Within r²SCAN, non-crystalline Si21.9Al14.1Ca5.4O35.2N23.4 (remark: a learned potential made the glass) is found to have a static dielectric constant of 9.19. Within HSE06, non-crystalline Si26.2Ta6.1O67.7 (remark: a learned potential made the glass) is found to have a calculated gap with tail states of 5.11 eV. amorphous Fe69Co14B11Mo6 was studied in r²SCAN (remark: a learned potential made the glass), where its density equals 7.859 g/cm³, its mean coordination equals 12.5, its mean bond length equals 2.532 Å and its formation energy equals 0.0985 eV/atom. Within r²SCAN+rVV10, non-crystalline Ge4Te5Se (remark: a learned potential made the glass) is found to have a density of 5.289 g/cm³, a Young's modulus of 25.1 GPa, a mean coordination of 2.81, a mean bond length of 2.633 Å and a formation energy of 0.0192 eV/atom. non-crystalline germanium-tellurium (41 at.% Ge and 59 at.% Te) was studied in r²SCAN+rVV10 (remark: a learned potential made the glass), where its density equals 5.516 g/cm³, its Young's modulus equals 27.0 GPa, its mean coordination equals 2.84, its mean bond length equals 2.704 Å and its formation energy equals 0.0546 eV/atom. non-crystalline Ge2AsS2 was studied in HSE06 (remark: a learned potential made the glass), where its calculated gap without tail states equals 1.90 eV. Within r²SCAN, non-crystalline Mg27.8Al17.8O54.4 (remark: a learned potential made the glass) is found to have a calculated gap with tail states of 3.47 eV. non-crystalline Mg25.5Si16.3O58.2 was studied in a learned potential, where its density equals 2.744 g/cm³, its number density equals 82.26 atoms/nm³ and its mean coordination of the cations equals 4.519. Within r²SCAN with HSE06's shift, amorphous Si54B31P15 oxide (remark: a learned potential made the glass) is found to have a calculated Tauc gap of 8.01 eV and a refractive index at 633 nm of 1.475. Within r²SCAN, non-crystalline Si41.3O10.6N48.1 (remark: a learned potential made the glass) is found to have a static dielectric constant of 7.82. Within r²SCAN with HSE06's shift, amorphous La36Hf35Nb29 oxide (remark: a learned potential made the glass) is found to have a calculated Tauc gap of 4.63 eV and a refractive index at 633 nm of 2.088. amorphous Ge29Sb15S56 was studied in a learned potential, where its density equals 3.529 g/cm³, its number density equals 37.10 atoms/nm³ and its mean coordination equals 2.745. Within HSE06, non-crystalline Si14.8Mg14.4Al10.8O60.1 (remark: a learned potential made the glass) is found to have a calculated gap with tail states of 5.40 eV. non-crystalline B26Al14O60 was studied in r²SCAN with HSE06's shift (remark: a learned potential made the glass), where its calculated Tauc gap equals 6.99 eV and its refractive index at 633 nm equals 1.518. non-crystalline Si15.9Al15.5Mg6.9O61.8 was studied in a learned potential, where its density equals 2.579 g/cm³, its number density equals 76.94 atoms/nm³ and its mean coordination of the cations equals 4.251. Within r²SCAN with HSE06's shift, non-crystalline AsTeSe8 (remark: a learned potential made the glass) is found to have a refractive index at 1550 nm of 2.971.